| compound | symmetry | case | method | density of states N(E) averaged over approximately EF ± 0.4 eV [states/eV per atom] | DOS spin polarization near EF [%] | total spin magnetic moment of the cell [Bohr magnetons] | largest single-site spin moment (m_max) [Bohr magnetons] |
|---|---|---|---|---|---|---|---|
| AgUCsSe3 | Cmcm | neutral U vacancy, calculated in a cell of 36 atoms | EV93 | 0.363 | 93.23 | 6.014 | 1.781 |